Calculations on anti-rutile dititanium nitride with r²SCAN yield an average phonon frequency of the Ti atoms of 269 cm-1 and an average phonon frequency of the N atoms of 543 cm-1.
Calculations on PdTi2S6 in P-1 with r2SCAN+rVV10 yield an average phonon frequency of the Pd atoms of 146 cm-1, an average phonon frequency of the Ti atoms of 250 cm-1 and an average phonon frequency of the S atoms of 262 cm-1.
With r2SCAN+rVV10, we obtain for Ba2AuP in Fm-3m an average phonon frequency of the Ba atoms of 77 cm-1, an average phonon frequency of the Au atoms of 49 cm-1 and an average phonon frequency of the P atoms of 164 cm-1.
With r²SCAN, we obtain for AgCu(SeO4)2 in P-1 an average phonon frequency of the Ag atoms of 131 cm-1, an average phonon frequency of the Cu atoms of 195 cm-1, an average phonon frequency of the Se atoms of 324 cm-1 and an average phonon frequency of the O atoms of 434 cm-1.
With r²SCAN, we obtain for filled skutterudite LaRu4As12 in Im-3 an average phonon frequency of the La atoms of 76 cm-1, an average phonon frequency of the Ru atoms of 199 cm-1 and an average phonon frequency of the As atoms of 189 cm-1.
Calculations on SrIn3 in P6_3/mmc with r²SCAN yield an average phonon frequency of the Sr atoms of 98 cm-1 and an average phonon frequency of the In atoms of 77 cm-1.
With r²SCAN, we obtain for Rb3AsO4 in Pnma an average phonon frequency of the Rb atoms of 84 cm-1, an average phonon frequency of the As atoms of 318 cm-1 and an average phonon frequency of the O atoms of 392 cm-1.
With r²SCAN, we obtain for Gd2GeO5 in C2/c an average phonon frequency of the Gd atoms of 135 cm-1, an average phonon frequency of the Ge atoms of 305 cm-1 and an average phonon frequency of the O atoms of 425 cm-1.
With r²SCAN, we obtain for Ba2Cu2SeSF2 in P4mm an average phonon frequency of the Ba atoms of 103 cm-1, an average phonon frequency of the Cu atoms of 80 cm-1, an average phonon frequency of the Se atoms of 134 cm-1, an average phonon frequency of the S atoms of 205 cm-1 and an average phonon frequency of the F atoms of 237 cm-1.
With r2SCAN+U, we obtain for MnRhTeO6 in P-31c an average phonon frequency of the Mn atoms of 185 cm-1, an average phonon frequency of the Rh atoms of 261 cm-1, an average phonon frequency of the Te atoms of 227 cm-1 and an average phonon frequency of the O atoms of 451 cm-1.
With r2SCAN+rVV10, we obtain for C3H9BF3P in P2_1/m an average phonon frequency of the C atoms of 687 cm-1, an average phonon frequency of the H atoms of 1607 cm-1, an average phonon frequency of the B atoms of 841 cm-1, an average phonon frequency of the P atoms of 452 cm-1 and an average phonon frequency of the F atoms of 322 cm-1.
Calculations on LiMn(SO4)(OH) in P21/c with r2SCAN+U yield an average phonon frequency of the Li atoms of 379 cm-1, an average phonon frequency of the Mn atoms of 182 cm-1, an average phonon frequency of the H atoms of 1708 cm-1, an average phonon frequency of the S atoms of 683 cm-1 and an average phonon frequency of the O atoms of 489 cm-1.
With r2SCAN+rVV10, we obtain for SrCa2Bi2 in P-3m1 an average phonon frequency of the Sr atoms of 90 cm-1, an average phonon frequency of the Ca atoms of 160 cm-1 and an average phonon frequency of the Bi atoms of 68 cm-1.
With r2SCAN+rVV10, we obtain for RbLiLa2Se4 in Cmcm an average phonon frequency of the Rb atoms of 70 cm-1, an average phonon frequency of the Li atoms of 343 cm-1, an average phonon frequency of the La atoms of 110 cm-1 and an average phonon frequency of the Se atoms of 121 cm-1.
Calculations on scandium oxide bromide in Pmmn with r2SCAN+rVV10 yield an average phonon frequency of the Sc atoms of 276 cm-1, an average phonon frequency of the O atoms of 441 cm-1 and an average phonon frequency of the Br atoms of 111 cm-1.
With r2SCAN+U, we obtain for SrFeF4 in I4/mcm an average phonon frequency of the Sr atoms of 148 cm-1, an average phonon frequency of the Fe atoms of 198 cm-1 and an average phonon frequency of the F atoms of 255 cm-1.